- C10H20N6NiO8S2 in No. 2, external pressure of 0.5 GPa: rVV10 longest distance from S to its first shell of neighbours 1.734 Å, change in volume -2.185 %
- S in No. 58, (010) in-plane biaxial strain of +1.6%: r²SCAN+D3(BJ) longest distance from S to its first shell of neighbours 2.053 Å, strain normal to the (010) plane -0.546 %
- BaSrHfS4 in No. 65, (001) in-plane biaxial strain of -0.5%: hybrid DFT (HSE06) longest distance from S to its first shell of neighbours 2.561 Å, strain normal to the (001) plane 0.427 %
- Pb5SO8 in No. 14, (001) in-plane biaxial strain of -2%: DFT-PBEsol longest distance from S to its first shell of neighbours 1.496 Å, strain normal to the (001) plane 1.783 %
- C4Br4S3 in No. 2: HSE06+D3 longest distance from S to its first shell of neighbours 1.727 Å